- Au2 Ba1 Mg2 Sn2 [R-3m]: r2SCAN partial DOS of Ba 5d states at EF per eV and Ba atom 0.51, partial DOS of Au 5d states at EF per eV and Au atom 0.047, partial DOS of Sn 5s states at EF per eV and Sn atom 0.012, partial DOS of Sn 5p states at EF per eV and Sn atom 0.34
- CaCoSi2O6 [C2/c]: r2SCAN+U number of 3d electrons per cobalt atom in filled states 7.2, band center ε_3d − E_VBM of occupied Co states -2.31 eV, number of 3p electrons per silicon atom in filled states 0.9, band center ε_3p − E_VBM of occupied Si states -5.64 eV, number of 2p electrons per oxygen atom in filled states 5.2, band center ε_2p − E_VBM of occupied O states -3.88 eV
- Al3 Ru2 [I4/mmm]: r2SCAN unscreened Drude plasma frequency ħω_p 4.40 eV, lowest bare plasma energy over all polarisations 3.05 eV, position of the lowest plasmon resonance 1.34 eV, above-plasmon transparency window width 0.00 eV, percentage of solar radiation absorbed by an opaque slab 53 %, T_vis of a 10 nm film 32 %
- Ir4 Ru1 W5 [P4/mmm], 99Ru Mössbauer parameters: r2SCAN Ru Mössbauer shift δ (w.r.t. Ru metal) 0.05 mm/s, Ru quadrupole interaction eQV_zz -0.02 mm/s, electric field gradient (EFG) Vzz at ruthenium nuclei -0.20 ×10²¹ V/m², EFG asymmetry parameter η at the Ru site 0.00
- Cr1 Sn1 Te3 [R-3]: HSE06 calculated bandgap energy 0.0 eV
- H1 Po2 Ta1 [R3m]: r2SCAN+rVV10 formation enthalpy -0.2 eV atom⁻¹
- Ca1 Cl6 In1 K1 [P-31c]: r2SCAN+rVV10 electric field gradient (EFG) Vzz at potassium nuclei -0.179 ×10²¹ V/m², EFG asymmetry parameter η at the K site 0.00, absolute value of the nuclear quadrupole coupling constant of potassium 0.261 MHz, highest pure quadrupole resonance frequency of potassium 0.131 MHz, electric field gradient (EFG) Vzz at calcium nuclei 0.83 ×10²¹ V/m², EFG asymmetry parameter η at the Ca site 0.00
- K2 O7 Pu2 [C2/c]: r2SCAN Nv at 300 K 1.3e+20 per cm³, separation of the two highest valence bands in the VBM spin channel 0.00 eV, energy distance to the opposite-spin VBM 1.00 eV
- Ga3 Ge2 Mg3 Ni1 [P-62m]: r2SCAN electronic DOS at the Fermi energy 0.16 per eV per atom
- La2 Pd6 Sb1 [C2/m]: r2SCAN reflectivity for light of wavelength 450 nm 44 %, reflectivity for light of wavelength 550 nm 47 %, reflectivity for light of wavelength 633 nm 50 %, reflectivity for light of wavelength 650 nm 51 %
- Al1 Mg3 Pt2 [Fd-3m]: r2SCAN colour parameter L* 81, redness (a*) 0.00, CIELAB b* (+ yellow, − blue) 4, CIELAB chroma C* 4
- La2 P3 [R-3m]: r2SCAN partial DOS of La 5d states at EF per eV and La atom 0.20, partial DOS of La 4f states at EF per eV and La atom 0.060, partial DOS of P 3p states at EF per eV and P atom 0.18
- Cs2 Ni2 S4 U1 [C2/m]: r2SCAN average volume per atom 24 Å³/atom
- Ca1 N3 Ti2 [Immm]: r2SCAN electric field gradient (EFG) Vzz at calcium nuclei 1.28 ×10²¹ V/m², EFG asymmetry parameter η at the Ca site 0.60, absolute value of the nuclear quadrupole coupling constant of calcium 1.27 MHz, highest pure quadrupole resonance frequency of calcium 0.261 MHz, electric field gradient (EFG) Vzz at titanium nuclei 2.47 ×10²¹ V/m², EFG asymmetry parameter η at the Ti site 0.30
- hexagonal gadolinium indate: r2SCAN number of 5d electrons per gadolinium atom in filled states 1.1, band center ε_5d − E_VBM of occupied Gd states -2.17 eV, number of 4f electrons per gadolinium atom in filled states 7.1, band center ε_4f − E_VBM of occupied Gd states -1.98 eV, number of 5s electrons per indium atom in filled states 0.6, band center ε_5s − E_VBM of occupied In states -4.74 eV
- Ni3 S4 V1 [P-43m]: r2SCAN μ_0M_s 0.24 T, spin polarisation P(EF) -73 %